RPBE//rev-vdW-DF2 gives the reaction Ru(acac)2(CO)2* → Ru(acac)(CO)2* + acac* on Al-terminated RuAl(100) precovered with 11.2 H per nm² (1.61 nm² cell, acac: acetylacetonate) (remark: the clean surface was searched harder than the layer; the saddle is mainly another motion than the bond's breaking; it binds differently on the clean surface) a ΔΔE_TS (covered − clean, each vs. gas phase) of -0.51 eV. r2SCAN ΔSCF predicts that a Zn atom (neighbours O at 1.86, 1.89 and 1.94 Å; nearest metal Zn at 3.04 Å; 2.13 Å from the defect) at an O vacancy (charge +2; the missing O was bonded to 1 In and 3 Zn; nearest metals Zn at 2.1 Å, Zn at 2.1 Å, In at 2.5 Å, Zn at 2.8 Å and In at 3.3 Å) in amorphous In-Zn oxide (In:Zn = 1:3) (remark: not checked against measurements; a learned potential made the glass; without the cell's charged background, about 0.2 eV higher per unit of positive charge) has a ΔEB(Zn 2p) with respect to the pristine-film Zn average of 0.91 eV. LAK on r2SCAN geometries gives an O atom (bonded to 3 Ga; 2.59 Å from the defect) at an O vacancy (charge +2; the missing O was bonded to 2 Ga and 1 Zn; nearest metals Ga at 1.7 Å, Ga at 2.3 Å, Zn at 2.5 Å, Ga at 3.4 Å and Zn at 3.7 Å) in amorphous In-Ga-Zn oxide (In:Ga:Zn = 2:3:1) (remark: such values missed their lab check; a learned potential made the glass; includes a lasting rearrangement of the glass) a NQCC C_Q for ¹⁷O of 5.49 MHz. r²SCAN predicts that an O atom (bonded to 2 Ga and 1 Zn; 3.94 Å from the defect) at interstitial H (charge -1; as a hydroxyl; nearest metals Ga at 2.4 Å, Ga at 2.5 Å, Ga at 2.5 Å, Ga at 2.7 Å and Ga at 2.9 Å) in amorphous Ga-Zn-O with Ga:Zn = 5:1 (remark: not checked against measurements; a learned potential made the glass; metals trap two of the electrons; includes a lasting rearrangement of the glass; without the cell's charged background, about 0.2 eV higher per unit of positive charge; with the core hole its sign may differ) has an initial-state ΔBE(O 1s) vs. the O mean in the defect-free film of -0.38 eV and an initial-state ΔBE(O 1s) vs. the same atom without the defect of -0.09 eV. ωB97M-V/SMD//B3LYP-D4 predicts that the aqueous Ti(OH)F2-OTi(OH)3 + H2O2 reaction (Ti–O cleaved, etchant O–O bond preserved, TiO2 cluster model) (with 3 extra explicit water molecules and 1 M etchant, route where the new group first attaches to the metal) (remark: this method missed its lab check; includes the metal's uptake of water; the metal may hold too few waters; forms with a further bridge, which can be much lower, were left out) has a Gibbs energy change ΔG for forming the prereaction complex from the separated reactants at 25 °C of -23.0 kJ mol⁻¹, a Gibbs energy of activation Δ‡G for TS1 measured from the isolated reactants (formation of the Ti-O bond, 25 °C) of -3.2 kJ mol⁻¹, a relative Gibbs energy of intermediate 1 (bond intact, new group other than H2O on the metal center, 25 °C, separated reactants = 0) of -18.5 kJ mol⁻¹, a ΔG(separated reactants → TS2) at 25 °C (H transfer) of -18.3 kJ mol⁻¹, a free energy of intermediate 2, with the bond unbroken and a new non-aqua ligand on the metal centre, relative to the isolated reactants at 25 °C of -39.7 kJ mol⁻¹ and a Gibbs energy ΔG of transition state 3 (involving 2 hydrogen transfers) at 25 °C referenced to the reactants at infinite separation of -28.7 kJ mol⁻¹. HSE06 on r2SCAN geometries predicts that a Zn atom (neighbours O at 1.88, 1.98 and 2.27 Å; nearest metal Zn at 2.66 Å; 2.97 Å from the defect) with the most spin in its sphere at an O vacancy holding one H (charge 0; as H on metal; the missing O was bonded to 1 Ga and 3 Zn; nearest metals Zn at 1.9 Å, Zn at 2.1 Å, Ga at 2.1 Å, Zn at 3.0 Å and Ga at 3.3 Å) in amorphous Ga-Zn-O with Ga:Zn = 1:1 (remark: not checked against measurements; a learned potential made the glass; the structure isn't a minimum in HSE06; it may ionize in a larger cell; the isotropic part lacks core polarization; this form is never the stable one in HSE06) has a ⁶⁷Zn isotropic hyperfine parameter A_iso of 613 MHz, a ⁶⁷Zn HFC tensor principal value of least magnitude of 604 MHz, a principal ⁶⁷Zn hyperfine coupling constant of intermediate magnitude of 605 MHz and a largest-magnitude ⁶⁷Zn A-tensor principal component of 630 MHz. HSE06 predicts that carbon replacing oxygen next to an oxygen-site vacancy in monoclinic HfO2 (4-fold Hf-coordinated O site (mean distance 2.20 Å) and 3-fold Hf-coordinated O site (mean distance 2.08 Å), total magnetic moment 0 μB for q = +2 and 1 μB for q = +1, metastable configuration for q = +2) (remark: one charge is never the lowest (negative U); a lower electronic state was found; the host also self-traps holes; such energies were too low in their lab check) has an Eem^vert (h⁺ capture, initial q = +1) of 0.38 eV and a Franck-Condon photoionization energy for hole release from charge +2 of 5.14 eV. r2SCAN+rVV10 predicts that an Al atom (in CH3AlCl; bonded to C and Cl, and to 2 O of the surface) of reacted AlMe2Cl (split into CH3AlCl (on Ga and O) and CH3 (on Ga)) on adsorbate-free β-Ga2O3(010) (θ = 0.73 nm⁻²) (remark: the surface is metastable, as it has a lower form; other products may be lower) has an Al–C bond length of 1.93 angstrom, an Al–Cl bond length of 2.25 angstrom, a shortest Al–O bond length to the surface of 1.76 angstrom, a longest Al–O(surf) bond length of 1.82 angstrom and a z coordinate relative to the highest non-hydrogen atom of the slab without adsorbate of 1.3 angstrom. HSE06 gives carbon substituting for oxygen near the interface of amorphous HfO2 on amorphous In3GaZn2O8 (in the amorphous In3GaZn2O8, 2.5 Å away from interface 1) (remark: one site in one model; shallow levels aren't counted; includes a wider rearrangement of the stack; its depth differs with its charge) an only stable charge state within the gap of amorphous In3GaZn2O8 of 6 e. HSE06 on r2SCAN+rVV10 geometries predicts that N-doped Pca2₁ HfO2 with N substituting on 3.12% of the anion sublattice and compensating O vacancies on 1.56% of O sites (Hf32O61N2 supercell of a (001) film at -2% biaxial strain, uniform switching path through Pbcm with oxygen crossing the cation planes) has a calculated bandgap (at the transition state) of 4.38 eV. HSE06 on r2SCAN geometries gives an O atom (bonded to 4 In; 3.97 Å from the defect) at an O vacancy holding one H (charge +1; as H on metal; the missing O was bonded to 2 In and 2 Zn; nearest metals Zn at 1.9 Å, In at 2.0 Å, Zn at 2.3 Å, In at 2.4 Å and Zn at 3.3 Å) in amorphous In-Zn-O with In:Zn = 1:2 (remark: such values missed their lab check; a learned potential made the glass) a NQCC C_Q for ¹⁷O of 3.57 MHz. rev-vdW-DF2//r2SCAN+rVV10 predicts that the reaction O-ZnMe* + NH3 → O-Zn(NH2)* + CH4 (co-reactant's ligand exchange; following O-H* + ZnMe2 → O-ZnMe* + CH4; the grafted Zn is bonded to one O of the surface) on (101) surface of α-cristobalite SiO2 with 4.9 Q³ silanols per nm² (lateral cell size 1.63 nm²) (remark: r2SCAN+rVV10 missed its lab check on barriers) has an E_act (adsorbed reactants → TS) of 1.00 eV, a ΔE‡ relative to separated reactants of 0.18 eV, a reverse activation barrier from an intermediate of 1.31 eV and an overall activation energy (maximum energy increase from any state to any later state, including desorption) of 1.00 eV. r2SCAN+rVV10 gives the reaction Si-O + HF → Si-F + H-O of one molecule with one Si-O bond in Y2Si2O7 with an amorphous structure (at one 1.57 Å bond picked for a low transition state, with the attacked Si bonded to 4 O, and the leaving O to 1 Si and 2 Y at angles of 125° and 140° to the bond, at the transition state) (remark: a learned potential made the glass; other bonds change too; the highest of 2 saddles; the attacked bond doesn't fully break) a net Bader charge of the silicon atom under attack of 3.24 e, a partial charge (Bader) on the leaving O of -1.55 e, a Bader charge of the fluorine from the molecule of -0.82 e and a Bader charge on the transferred H atom of 0.75 e. LAK on r2SCAN geometries predicts that a Zn atom (bonded to 5 O at 2.00 to 2.24 Å) in amorphous In-Zn-O with In:Zn = 1:5 (defect-free, melt-quenched sample 4) (remark: such values missed their lab check; a learned potential made the glass) has a ⁶⁷Zn quadrupole coupling constant (C_Q) of 10.1 MHz. r2SCAN+rVV10 gives initially bare Cu2O(111), after replacing 0.8 O per nm² by 2 Cl each (A = 1.24 nm² per surface cell) (remark: a rebuilt layer, which a real surface needn't reach; from a provisional projection; its electronic state is in doubt) a mean ICOHP of the intact back bonds to Cu, O before the modification (surface Cu bonded to 1 Cl of the added atoms) of -1.31 eV and a mean ICOHP of the intact back bonds to Cu, O after the modification (surface Cu bonded to 1 Cl of the added atoms) of -1.20 eV. r²SCAN predicts that an ordered alloy with Se on 1 of 16 Ge sites in Ge (Fd-3m) (neutral Ge15Se cell of symmetry F-43m, in shear on (111) along [11-2], other stresses relaxed) (remark: past the peak, where the crystal may have given way) has a ΔV/V0 at shear strain γ = 36.8% of -5.5 %.